Simulation summary

Within r²SCAN, tetragonal Mn$_{2}$GaBi$_{3}$ in P$\bar{4}$m2, no. 115 (remark: without LO-TO splitting) is found to have a top zone-centre optical mode of 143 1/cm. Within PBEsol, cubic Sr$_{2}$AgZn in Fm$\bar{3}$m, no. 225 is found to have a θ$_{D}$ from elastic constants of 200.5 K. trigonal MoSnSSe$_{3}$ in P3m1, no. 156 was studied in r2SCAN+rVV10, where its DOS within ~0.2 eV of E$_{F}$ equals 0.250 states/eV per atom. SrPdO3 in P63mc was studied in PBEsol+DMFT, where its largest screened d-shell local moment in the paramagnetic phase equals 0.000 μ_B and its maximum equal-time d-shell moment equals 1.105 μ_B. cubic Sn$_{6}$SiO$_{8}$ in F$\bar{4}$3m, no. 216 was studied in HSE06, where its enthalpy of formation equals -1.59 eV/atom. monoclinic CsAgF$_{5}$ in C2/m, no. 12 was studied in MS1 (remark: doubtful: it includes the strain energy of another functional's geometry), where its enthalpy of formation equals -1.55 eV/atom. tetragonal Hg$_{2}$Cd$_{2}$Se$_{3}$Te in P$\bar{4}$m2, no. 115 was studied in PET-OMat-S (machine-learned potential), where its incompressibility equals 40 GPa. monoclinic ordered In$_{0.5}$Al$_{0.5}$ in C2/m, no. 12 was studied in WC, where its cell volume per atom equals 21.5 A^3/atom. monoclinic La$_{4}$N$_{2}$Te$_{3}$ in C2/c, no. 15 was studied in PET-OMAD-S (machine-learned potential), where its enthalpy of formation equals -1.51 eV/atom. Within HSE06, trigonal Ag$_{3}$AlGa$_{2}$Se$_{6}$ in P31m, no. 157 is found to have a cell volume per atom of 21.8 A^3/atom. tetragonal LuRuIn$_{5}$ in P4/mmm, no. 123 was studied in PET-MAD-S 1.6 (machine-learned potential), where its shear modulus (VRH average) equals 37.65 GPa, its VRH Young's modulus equals 97.16 GPa, its C$_{11}$ equals 130.3 GPa, its C$_{12}$ equals 36.98 GPa, its C$_{13}$ equals 61.38 GPa and its C$_{33}$ equals 116.2 GPa. cubic RhSbSe in P2$_{1}$3, no. 198 was studied in PET-MAD-S 1.6 (machine-learned potential), where its lowest ω$_{opt}$(Γ) (< 0 if imaginary) equals 97.76 1/cm, its mean phonon thermal conductivity κ$_{ph}$ at a temperature of 300 K equals 15.11 W/m·K and its average lattice thermal conductivity of the isotopically pure crystal at 300 K equals 15.76 W/m·K.